Calculations on Cl diffusion along the Σ9 (221)[1-10] symmetric tilt grain boundary in bcc Mo with DFT (PBEsol) (remark: the same calculation in r2SCAN missed its lab check) yield an energy difference between substitutional Cl and the most stable state of Cl there of 0.16 eV, an energy of the Cl_Mo–v_Mo pair above the most favourable Cl configuration there of 0.15 eV and a relative energy of the Cl interstitial or interstitialcy, referenced to the most stable Cl state there of 0.00 eV.